| formula | symmetry | functional | result |
|---|---|---|---|
| La3VO6 | Cmc21, orthorhombic | r2SCAN+U | Curie temperature 3.3 K; mean field temperature 4.5 K; Curie Weiss temperature 4.5 K; magnon bandwidth 1.8 meV; spin wave stiffness 6.2 meV Å²; exchange stiffness 0.03 pJ/m |
| CrSnIrO6 | P42nm, tetragonal | r2SCAN | Curie temperature 339 K; mean field temperature 415 K; Curie Weiss temperature 415 K; magnon bandwidth 123 meV |